Simulation summary

At the LDA on r2SCAN+rVV10 geometries level, Ca_Ga at the 180° domain wall parallel to (21$\bar{3}$0) in hexagonal wurtzite GaN (IDB* wall with one kink per 2.5 unit cells, moving by kink propagation, q = -1, wall area per defect 87 Å²) (remark: not checked against measurements; uncorrected for its images' field, which can attract the wall) shows a defect–domain-wall binding energy (positive = attractive) of 0.212 eV and an absolute energy difference between the two domains of 0.000 eV.

At the r2SCAN+rVV10 level, C in place of N at the 180° domain wall on (10-10) in wurtzite AlN (the zigzag inversion boundary IDB*, at +2% biaxial strain across the polar axis, charge -1, one defect per 93 Å² of wall) (remark: not checked against measurements; uncorrected for its images' field, which can attract the wall) shows a defect–domain-wall binding energy (positive = attractive) of 0.032 eV and an absolute energy difference between the two domains of 0.000 eV.

At the HSE06 on r2SCAN+rVV10 geometries level, co-substituted Mg_Al–O_N pair at the 180° (10$\bar{1}$0) DW in wurtzite-phase AlN (IDB* (zigzag) domain wall, defect charge 0, positions (0.333, 0.667, 0) and (0.333, 0.667, -0.5) in units of the non-polar parent lattice vectors, 93 Å² of wall per defect) (remark: not checked against measurements) shows a defect–domain-wall binding energy (positive = attractive) of -0.024 eV and an absolute energy difference between the two domains of 0.512 eV.

According to HSE06 on r2SCAN+rVV10 geometries, polar orthorhombic Pca2₁ HfO$_2$ with an O vacancy at the 180° domain wall on (010) (tetragonal mode preserved across the wall, polar layers in registry, charge state +2, defect at (0.25, 0.25, 0.25) in the nonpolar parent cell, 4-fold coordinated O site, one defect per 53 Å² of wall) (remark: not checked against measurements; the wall slides freely from some places; uncorrected for its images' field, which can attract the wall) has a defect–domain-wall binding energy (positive = attractive) of 0.731 eV.